dicopper antimonide [P4/nmm], (100) slab, film 9.9 angstroms in thickness by GGA-PBEsol => density of states within about 0.2 eV of the Fermi level 0.291 states/eV per atom